Calculated properties

DFT-r2SCAN predicts that In interstitial in a-NbN (relaxed from the largest voids, mean over sites) (remark: not checked against measurements; a learned potential made the glass; an estimate, as the glass settled further at some sites; the glass settled further at some sites) has a solution energy (against bulk In) of 1.70 eV.
r2SCAN ΔSCF on r2SCAN+rVV10 geometries gives a surface Cu atom (bonded to 9 Cu, and to C and Co of the adsorbate; 0.1 Å above the adsorbate-free surface's top heavy atom; one of 6 alike) beside reacted Co2(CO)8 (split into 2 × C4CoO4 (on Cu)) on bare Cu(111) (coverage 1.14 per nm²) (remark: its lab check passed, but had no case like this; other products may be lower) a core-level Cu 2p3/2 binding energy (from the Fermi level, calibrated to one measured line) of 933.03 eV, a core-level Cu 2p3/2 binding-energy shift (relative to the substrate's own line) of 0.23 eV, an initial-state part of the Cu 2p3/2 shift (relative to the substrate's own line) of 0.27 eV and a final-state (screening) part of the Cu 2p3/2 shift (relative to the substrate's own line) of -0.04 eV.
r2SCAN on r2SCAN+rVV10 geometries gives intact adsorbed NH3 on fluorinated monoclinic HfO2(001), with 7.6 bridging F per nm² (coverage 0.95 per nm²) (remark: one of several forms of this termination; the surface is metastable, as it has a lower form) a shift of the vacuum level by the adsorbate (relative to the adsorbate-free surface) of -0.82 eV.
LAK on r2SCAN geometries gives an O atom (bonded to 1 In, 1 Ga and 1 Zn at 1.83 to 2.09 Å) in amorphous In-Ga-Zn oxide (In:Ga:Zn = 2:3:1) (defect-free, quenched sample 6) (remark: such values missed their lab check; a learned potential made the glass) a quadrupole coupling C_Q of ¹⁷O of 4.14 MHz.
transition-state theory with Eckart tunneling on ωB97M-V//ωB97X-D3(BJ) predicts that the gas-phase abstraction Ru(cymene)(tmm) + F → Ru(cyclo[C(CH(CH3)2)CHCHC(CH2)CHCH])(tmm) + HF (cymene: p-cymene, tmm: trimethylenemethane) (remark: not checked against measurements; in ωB97M-V at 300 °C it's limited by collisions, so only an upper bound; overstated, as the saddle lies below the reactants) has a log10 of the rate constant in cm³ molecule⁻¹ s⁻¹ (100 °C, high-pressure limit) of -9.3, a log10 of the rate constant in cm³ molecule⁻¹ s⁻¹ (200 °C, high-pressure limit) of -9.2, a log10 of the rate constant in cm³ molecule⁻¹ s⁻¹ (300 °C, high-pressure limit) of -9.2 and a log10 of the rate constant in cm³ molecule⁻¹ s⁻¹ (400 °C, high-pressure limit) of -9.2.
DFT-r2SCAN predicts that F on O's site next to Hf on Si's site in alpha-quartz SiO2 in P3221 (net spin 0 μB at charge +1 and 1 μB at charge 0, in a metastable form at charge +1) (remark: it has rearranged away from the named sites; one charge is never the lowest (negative U); the carrier changes its orbital on the way; one vibration describes it poorly; from an extrapolated curve; such barriers missed their lab check, and real ones can be far lower) has a Marcus capture barrier (electron capture at charge +1) of 0.16 eV and a Marcus capture barrier (hole capture at charge 0) of 0.07 eV.
r2SCAN on HSE06 geometries gives a defect pair of a substitutional Hf impurity at the Y site and a substitutional N impurity at the O site (Hf_Y–N_O) in bixbyite yttria (charge -1, spin 1/2, on the Y site with 6 O at a mean 2.28 Å, about C1 symmetry, nucleus: O with 4 Y at 2.22 to 2.29 Å, 4.16 Å from the atom with the most spin) a quadrupole coupling eQVzz/h of ¹⁷O of -0.95 MHz and a net spin on the atom (in its Voronoi cell) of 0.065 electrons.
HSE06 (partly with r2SCAN force constants) + T-matrix and Boltzmann transport gives interstitial P (P_i) in β-silicon nitride (charge +2, 1 unpaired electron, no free-carrier scattering, averaged over directions) (remark: the same calculation in r2SCAN missed its lab check on dopants that give free carriers; the defect's scattering is probably a little low; leaves out scattering by the defect's spin or reorientation; this method makes the pure crystal's conductivity far too high; a defect's relative effect may be much too large) a threshold defect concentration (lowering the lattice thermal conductivity at 300 K by 10%) of 7e+18 cm⁻³ and a threshold defect concentration (lowering the lattice thermal conductivity at 300 K by 50%) of 1e+20 cm⁻³.
DFT-PBEsol predicts that a substitutional Fe impurity at the Si site (Fe_Si) in zinc-blende Ge0.5Si0.5 in F-43m (ordered model, charge -2, 4 unpaired electrons) (remark: its small supercell probably lowers the symmetry; sensitive to a small gap between the defect's levels) has an on-site force constant of Fe (softest direction) of 10.0 eV/Å², an on-site force constant of Fe (intermediate direction) of 11.0 eV/Å² and an on-site force constant of Fe (stiffest direction) of 11.8 eV/Å².
RPBE//rev-vdW-DF2 predicts that Al(CH3)3I* → Al(CH3)2I* + CH3* on the Al/Cu-terminated η2-CuAl(001) surface, indexed with b < c < a has an activation barrier from the adsorbed reactant of 0.29 eV.
rev-vdW-DF2 predicts that the reaction HCOOH* → CHOH* + O* on Rh(111) precovered with 1.9 (Cp) per nm² (1.57 nm² cell) (remark: this method missed its lab check on clean surfaces' barriers; an adsorbed state may be short-lived) has an activation barrier from the adsorbed reactant of 0.89 eV.
B2GP-PLYP-D3(BJ)//ωB97X-D3(BJ) predicts that the gas-phase dissociative electron attachment e⁻ + Mo(C2Me2)(CO)5 → Mo(C2Me2)(CO)4⁻ + CO (C2Me2: 2-butyne) (remark: not checked against measurements) has a thermochemical threshold energy at 0 K of 0.26 eV.
r2SCAN on HSE06 geometries gives a defect pair of a substitutional Cl impurity at the C site and a substitutional vanadium impurity at the Si site in 4H-silicon carbide (4H polytype, charge +2, spin 1, on the quasi-cubic site of C and the quasi-cubic site of Si, about C3v symmetry, nucleus: V with 4 C at 1.98 to 2.41 Å and 1 Cl at 2.35 Å, part of the defect and with the most spin) (remark: not checked against measurements) a quadrupole coupling eQVzz/h of ⁵¹V of -4.85 MHz.
r2SCAN+rVV10 on r2SCAN geometries gives one impact of a neutral 5 eV F atom on Si(100)-(2×1), with one Cl on each dimer atom (incident along the normal, on a line that passes 1.91 Å from Si 1.2 Å below the top and 0.14 Å from Si 2.5 Å below the top, slab at 0 K) (remark: not checked against measurements; one trajectory, not a mean) a lasting energy change (of the relaxed slab holding the F and whatever left it, at rest, over the untouched slab and the free projectile) of -2.42 eV.
rev-vdW-DF2 gives the reaction N2H4* → 2 NH2* on Ir(111) precovered with 1.9 (Cp) per nm² (1.61 nm² cell) (remark: this method missed its lab check on clean surfaces' barriers; the layer has a lower arrangement that the search missed) an activation barrier from the adsorbed reactant of 0.38 eV.
DFT-r2SCAN gives Bi diffusion along the coincidence interface of Rh(111) with O-terminated α-quartz SiO2(0001) (matched at 13:4 surface cells, rotated by 13.9°, SiO2 strained by -1.5% and -1.5%) (remark: this method missed its lab check; an idealized interface; metastable, as the host can rebuild around the defect; the defect probably lies lower away from the interface; may depend on the cell's width) a migration barrier of the Bi interstitial or interstitialcy (along [-101]) of 2.49 eV and a migration barrier of the Bi interstitial or interstitialcy (along [1-21]) of 2.49 eV.
RPBE//rev-vdW-DF2 gives CH3CH2I* decomposition to CH3CHI* and H* on the (110) face of molybdenum carrying 2.3 acetylacetonate groups per square nanometer (1.75 nm² cell, acac: acetylacetonate) (remark: the layer has a lower arrangement that the search missed; any barrier to entering the layer is left out) an energy of the transition state relative to the gas-phase reactant of 1.74 eV.
harmonic transition-state theory on r2SCAN+rVV10//rev-vdW-DF2 predicts that the reaction SiHI2* → SiHI* + I* on Sc/Si-terminated ScSi(010) (axes c < a < b) (remark: the same calculation in rev-vdW-DF2 missed its lab check on barriers; the saddle has no imaginary mode on a rigid slab; a reactant or product has no intact minimum; further bonds break past the saddle) has a log10 of the forward rate constant in s⁻¹ (200 °C) of 12.2, a log10 of the forward rate constant in s⁻¹ (300 °C) of 12.2 and a log10 of the forward rate constant in s⁻¹ (400 °C) of 12.2.
ωB97M-V/SMD//B3LYP-D4 predicts that the second transition state in the aqueous cleavage of the B-N bond of B(NH2)(OH)-NHB(NH2)2 (a cluster model of boron nitride) by water (3 further explicit waters, in pure water, associative path; at this point: 3 H transfers) has a B-N Wiberg bond order (bond to the leaving group) of 0.88, an intrinsic atomic orbital charge on the central B of 0.81 e and an intrinsic atomic orbital charge on the leaving N of -0.87 e.
LAK on r2SCAN geometries predicts that O-doped GaP (F-43m, 7.7×10²⁰ cm⁻³, 3.12% of P sites substituted) (periodic array of neutral dopants, at the undoped r2SCAN lattice, no spin-orbit coupling) (remark: not checked against measurements) has a calculated change in the band gap on doping (between the host-like band edges) of 0.121 eV.
ωB97M-V//ωB97X-D3(BJ) gives the reactant complex of the gas-phase abstraction MoH2Cp2 + F → MoHCp2 + HF (doublet) (remark: not checked against measurements) an enthalpy at 298 K relative to the separated reactants of -236.2 kJ/mol.
DFT-PBEsol gives Ta substituting for Si at the coincidence interface of Si-terminated CoSi2(111) with β-Si3N4(0001) (one solute atom per 0.49 nm², matched at 4:1 surface cells, rotated by 0°, Si3N4 strained by -1.2% and -1.2%) (remark: not checked against measurements; an idealized interface, with no sites tried inside the Si3N4; depends on the coverage, as the cell is narrow) a segregation energy from a substitutional site in bulk CoSi2 (negative if bound) (most stable site) of -0.10 eV.
r2SCAN ΔSCF on HSE06 geometries gives an O atom (bonded to 3 Al at 1.77 to 1.83 Å; 1.9 Å from the defect's centre; 3.2 Å into the amorphous Al2O3 from the interface) at an O vacancy (charge +2; 4.2 Å into the amorphous Al2O3 from the interface) in a stack of a-ZrO2 on a-Al2O3 (remark: atoms' shifts narrowly missed their lab check; one small model of the interface; includes a wider rearrangement of the stack) a core-level O 1s binding-energy shift (relative to the same atom without the defect) of 0.42 eV.
DFT-r2SCAN predicts that Rh on Si's site in ZrSi2 in Cmcm (the lowest of the inequivalent sites, rich limits set by the pure elements or spontaneous vacancies, ignoring other compounds) (remark: not checked against measurements) has a solution energy (Zr-rich, Rh from bulk Rh) of -1.27 eV and a solution energy (Si-rich, Rh from bulk Rh) of -0.48 eV.
LAK on r2SCAN geometries gives S_P-doped InAlP2 (P-4m2) at 3.12% site fraction, 6.8×10²⁰ S/cm³ (ordered alloy, periodic array of neutral dopants, at the undoped r2SCAN lattice, no spin-orbit coupling) (remark: not checked against measurements) a dopant scattering potential for electrons (rms matrix element times cell volume, between states 1.11 Å⁻¹ apart and 0.14 eV from the band edge) of 64 eV Å³.
DD-PBE0 on HSE06 geometries predicts that a substitutional Cu impurity at the La site (Cu_La) in hexagonal lanthana in P-3m1 (charge +2, spin 1, about C1 symmetry, nucleus: Cu with 4 O at 1.84 to 1.88 Å and 2 La at 3.21 to 3.22 Å, part of the defect, 3.66 Å from the atom with the most spin) (remark: not checked against measurements; a lower, rearranged state exists) has a quadrupole coupling eQVzz/h of ⁶³Cu of 73.7 MHz.
transition-state theory on RPBE with r2SCAN+rVV10's prefactor gives a single Zn adatom at a B-type step on Zn(0001) (remark: the same calculation in r2SCAN+rVV10 missed its lab check on barriers; only a scale, as the barrier is under 3 kT) a rate per path of hopping on the terrace (25 °C) of 4.4e+11 s⁻¹, a rate per path of hopping on the terrace (100 °C) of 4.9e+11 s⁻¹, a rate per path of hopping on the terrace (250 °C) of 5.5e+11 s⁻¹ and a rate per path of hopping on the terrace (400 °C) of 5.9e+11 s⁻¹.
HSE06 on r2SCAN+rVV10 geometries predicts that polar orthorhombic (Pca21) Hf0.5Zr0.5O2 with Ca on 6.25% of the cation sites and compensating vacancies on 3.12% of the O sites (clamped to the polar phase's (001) plane at -2% biaxial strain, in its own lowest orientation, one quasi-random Hf15Zr15Ca2O62 cell) (remark: not checked against measurements) has an energy relative to the polar Pca21 film of -27.9 meV per formula unit.
HSE06-D3(BJ) on r2SCAN+rVV10 geometries gives a parallel bilayer of CdI2-type ZnCl2 on GaS in AbbA AbC stacking (sites lettered from the bottom, anions in capitals, strained to a common lattice) (remark: not checked against measurements; sensitive to the layer spacing, which this method didn't relax) an energy relative to AbbA BcA stacking of 65.46 meV per unit cell.
r2SCAN ΔSCF on HSE06+D3(BJ) geometries gives an O atom (bonded to 2 Al at 1.72 to 1.74 Å with an angle of 119°; 3.1 Å from the defect's centre; 1.6 Å into the amorphous Al2O3 from the interface) at an O dangling bond (backed by two Al) (charge -1; 1.1 Å into the amorphous Al2O3 from the interface) in a stack of amorphous Al2O3/monolayer MoS2 stack (remark: atoms' shifts narrowly missed their lab check; one small model of the interface; includes a wider rearrangement of the stack) a core-level O 1s binding-energy shift (relative to the same atom without the defect) of -0.99 eV.
r2SCAN ΔSCF on r2SCAN+rVV10 geometries gives an N atom (in C10H31N5Ta, which has no bond to the surface; bonded to H, 2 C and Ta) of reacted Ta(NMe2)5 (turned into C10H31N5Ta (with H from the slab, with no bond to the surface)) on Ru(0001) fully covered with fcc-site H (coverage 0.99 per nm²) (remark: not checked against measurements; other products may be lower) an initial-state part of the N 1s shift (relative to N bonded to 2 C and Ta in gaseous Ta(NMe2)5, a mean over 5 such atoms, after adding the adsorbate-free surface's work function) of 3.90 eV.
r2SCAN+rVV10 predicts that the ligand transfer F* + SiCl4 → Cl* + SiFCl3, which hands Cl to a top Ga atom (originally bonded to 5 F) on non-crystalline GaF3 (1.39 nm² cell) (remark: one site of one small amorphous model) has a zero-point correction to the activation barrier (from the adsorbed state) of 0.00 eV, a zero-point correction to the transition-state energy (relative to the separated reactants) of 0.01 eV, a zero-point correction to the adsorption energy before reaction of 0.01 eV and a zero-point correction to the reaction energy (from the separated reactants to the separated products) of 0.01 eV.